Calculated properties

a Ge dangling bond (backed by two Si and one Ge) with added H near the interface of SiO2 on relaxed Si0.25Ge0.75(001), 1.4 Å into the Si0.25Ge0.75 from interface 1
functional: HISS
remark: one site in one model; shallow levels aren't counted; a lower structure may be missing
charge state stable throughout the band gap of Si$_{0.25}$Ge$_{0.75}$: 0.00 e